- potassium silver chromium oxide KAgCrO4 (space group #82): PBEsol volume 19.8 Å³/atom
- Hf4Pt4TlInSb2 (space group #82): PBEsol hole mass (harmonic mean over directions) 0.411 m_e
- intermetallic MnIr3Al2 (space group #164), uudd state: N12 (remark: doubtful) energy relative to the parallel start 68.32 meV per Mn atom
- intermetallic MnFe2PtNi2 (space group #47): PBEsol largest spin moment on one atom 3.084 μB
- C6H2F4O2 (space group P21/c), at 1 GPa: HSE06+D3 longest distance from C to its first shell of neighbours 1.385 Å, change in volume -5.902 %
- PbLiSeF (space group #129): WC shear modulus (Hill average) 24.34 GPa, Young's modulus (Hill average) 63.41 GPa, elastic constant C11 96.12 GPa, elastic constant C12 37.40 GPa, elastic constant C13 39.21 GPa
- barium strontium rhodium oxide BaSrRh2O6 (space group #156): r2SCAN-L density of states within about 0.2 eV of the Fermi level 0.609 states/eV per atom
- intermetallic Sr2Zn4Ga3Sn (space group #115), under biaxial strain of -1.2% in the (110) plane: r2SCAN density of states within about 0.2 eV of the Fermi level 0.343 states/eV per atom, energy relative to the unstrained cell 2.094 meV/atom, mean in-plane stress, positive in tension -1.323 GPa